Compound, Method, Remark, Result
KBr(100) [Fm-3m] on BaSiO3(001) [P212121], r2SCAN+rVV10, -, work of separation per unit area 0.304 J/m²; shortest distance across the interface 2.71 Å; interface dipole potential 0.350 eV
Lu/InAs(110) stack, r2SCAN, -, energy per unit interface area -3.87 J/m²
orthorhombic chromium monoboride, r2SCAN, -, shear modulus G 239 GPa; Young's modulus 560 GPa
LiBr(100) [Fm-3m]/AgAuF4(100) [I4/mcm] heterojunction, r2SCAN+rVV10 with HSE06 band edges, -, ΔEv (LiBr relative to AgAuF4) 0.837 eV; ΔEc (LiBr relative to AgAuF4) 4.67 eV
SrO(100) [Fm-3m]/SrMoO4(001) [I41/a] heterojunction, r2SCAN+rVV10 with HSE06 band edges, -, ΔEv (SrO relative to SrMoO4) 1.68 eV; ΔEc (SrO relative to SrMoO4) 1.27 eV
"film of Au(111) [Fm-3m] on CaWO4(101) [I41/a], lattice match 2", r2SCAN+rVV10 with HSE06 band edges, this method failed a lab check: a barrier's change between two metals on one substrate, electron injection barrier 3.10 eV; hole injection barrier 2.48 eV
Fm-3m TaN(100) on Fm-3m CaO(100), r2SCAN+rVV10 with HSE06 band edges, this method failed a lab check: a barrier's change between two metals on one substrate, electron injection barrier 1.51 eV; hole injection barrier 3.81 eV
Ia-3 Lu2O3(110) on Fm-3m PbSe(110), r2SCAN+rVV10, -, work of separation per unit area 0.767 J/m²; shortest distance across the interface 2.28 Å; interface dipole potential -1.04 eV